Calculated properties

Calculations on a Mg antisite on the Sr site in H<sub>6</sub>MgSr<sub>2</sub> in #164 with HSE06 (remark: further charges may be stable) yield a transition level above valence band (+2/0) of 1.11 eV, a transition level below conduction band (+2/0) of 2.61 eV, a transition level above valence band (0/-2) of 3.27 eV and a transition level below conduction band (0/-2) of 0.45 eV.